Computed values

We ran r2SCAN meta-GGA on Mg<sub>3</sub>Pt<sub>4</sub>Ge<sub>4</sub> (Immm) and found that its orbital-resolved DOS at E<sub>F</sub> for Pt 5d (eV⁻¹ per Pt atom) is 0.18, its orbital-resolved DOS at E<sub>F</sub> for Ge 4s (eV⁻¹ per Ge atom) is 0.072 and its orbital-resolved DOS at E<sub>F</sub> for Ge 4p (eV⁻¹ per Ge atom) is 0.31.
We ran r2SCAN meta-GGA on BaNiAuP (P4/nmm) and found that its orbital-resolved DOS at E<sub>F</sub> for Ba 5d (eV⁻¹ per Ba atom) is 0.55, its orbital-resolved DOS at E<sub>F</sub> for Ni 3d (eV⁻¹ per Ni atom) is 0.83, its orbital-resolved DOS at E<sub>F</sub> for Au 5d (eV⁻¹ per Au atom) is 0.047 and its orbital-resolved DOS at E<sub>F</sub> for P 3p (eV⁻¹ per P atom) is 0.50.